Task: estimate the r2SCAN+rVV10 result for the neutral Ga vacancy (V<sub>Ga</sub>) in luzonite-type In<sub>0.25</sub>Ga<sub>0.75</sub>As (Ga-rich).
Answer: ΔE<sub>f</sub> without atomic relaxation 3.92 eV and total magnetic moment change ΔM 1.1 μB